{"compound": "cubic vanadium nitride (100)/perovskite lanthanum lutetium oxide (100) interface", "method": "r2SCAN+rVV10", "shortest distance across [Å]": 2.01, "interface dipole [eV]": 0.70}
{"compound": "trigonal Sb₂Te (0001)/fluorite calcium fluoride (111) interface", "method": "r2SCAN+rVV10", "shortest distance across [Å]": 3.24, "interface dipole [eV]": 0.04}
{"compound": "tetragonal tungsten disilicide (001)/monoclinic yttrium orthosilicate (10-1) interface", "method": "r2SCAN+rVV10", "shortest distance across [Å]": 1.76, "interface dipole [eV]": 0.53}
{"compound": "cubic rhodium silicide (110)/cubic cadmium telluride (110) interface", "method": "r2SCAN+rVV10", "shortest distance across [Å]": 2.49, "interface dipole [eV]": 0.99}
{"compound": "cubic tantalum nitride (100)/rhombohedral lithium niobate (11-20) interface", "method": "r2SCAN+rVV10", "shortest distance across [Å]": 1.99}
{"compound": "fcc aluminum (100)/orthorhombic tetraindium tritelluride (010) interface", "method": "r2SCAN+rVV10", "shortest distance across [Å]": 2.79, "interface dipole [eV]": -0.17}
{"compound": "Pm-3m LiTl(110) on R-3c RhF3(01-12)", "method": "r2SCAN+rVV10", "shortest distance across [Å]": 1.77, "interface dipole [eV]": -4.13}
{"compound": "Cmcm TaB(001) on R-3c In5Cl9(10-11)", "method": "r2SCAN+rVV10", "shortest distance across [Å]": 2.42, "interface dipole [eV]": -0.93}
{"compound": "monoclinic CuAl (001)/tetragonal barium titanate (100) interface", "method": "r2SCAN+rVV10", "shortest distance across [Å]": 1.85, "interface dipole [eV]": -0.31}
{"compound": "rhombohedral PdCoO₂ (01-12)/orthorhombic potassium peroxide (110) interface", "method": "r2SCAN+rVV10", "shortest distance across [Å]": 1.94, "interface dipole [eV]": 2.71}
{"compound": "rock-salt thorium monophosphide (100)/cubic zinc gallate (100) interface", "method": "r2SCAN+rVV10", "shortest distance across [Å]": 2.04, "interface dipole [eV]": -2.44}
{"compound": "Pnnm Pd2B(101) on I41/amd TiO2(101)", "method": "r2SCAN+rVV10", "shortest distance across [Å]": 1.35, "interface dipole [eV]": 0.04}
{"compound": "antifluorite diiridium phosphide (100)/rhombohedral MgB₉N (0001) interface", "method": "r2SCAN+rVV10", "shortest distance across [Å]": 2.04, "interface dipole [eV]": 0.90}
{"compound": "I4/mmm NbPd3(101) on F-43m BP(110)", "method": "r2SCAN+rVV10", "shortest distance across [Å]": 2.20, "interface dipole [eV]": -0.84}
{"compound": "cubic TiW (100) [bcc (100)]/hexagonal cadmium selenide (10-10) interface", "method": "r2SCAN+rVV10", "shortest distance across [Å]": 2.53, "interface dipole [eV]": -1.00}
{"compound": "cubic dititanium carbide (111)/orthorhombic LiC (112) interface", "method": "r2SCAN+rVV10", "shortest distance across [Å]": 2.09, "interface dipole [eV]": 1.96}
{"compound": "rhombohedral Pt₃Te₄ (0001)/monoclinic hafnium oxide (10-1) interface", "method": "r2SCAN+rVV10", "shortest distance across [Å]": 2.74, "interface dipole [eV]": -0.41}
{"compound": "C2/m Nb6C5(110) on Ibam Ba2ZnBi2(011)", "method": "r2SCAN+rVV10", "shortest distance across [Å]": 2.01, "interface dipole [eV]": 0.01}
{"compound": "hcp osmium (10-11)/rhombohedral potassium bromate (11-20) interface", "method": "r2SCAN+rVV10", "shortest distance across [Å]": 1.73, "interface dipole [eV]": 0.84}
{"compound": "hexagonal tantalum disulfide (0001)/rhombohedral cadmium chloride (0001) interface", "method": "r2SCAN+rVV10", "shortest distance across [Å]": 3.46, "interface dipole [eV]": 0.10}
{"compound": "tetragonal pentavanadium trisilicide (110)/α-Mg₃Sb₂ (0001) interface", "method": "r2SCAN+rVV10", "shortest distance across [Å]": 2.66, "interface dipole [eV]": 0.49}
{"compound": "tetragonal indium bismuthide (001)/tetragonal Ga₂AsP (001) [zincblende (100)] interface", "method": "r2SCAN+rVV10", "shortest distance across [Å]": 2.69, "interface dipole [eV]": -0.26}
{"compound": "Fm-3m YSb(100) on R-3 Y6WO12(01-12)", "method": "r2SCAN+rVV10", "shortest distance across [Å]": 2.07, "interface dipole [eV]": 0.71}
{"compound": "cubic LaPd₃ (100)/tetragonal barium triselenide (100) interface", "method": "r2SCAN+rVV10", "shortest distance across [Å]": 2.43, "interface dipole [eV]": -2.51}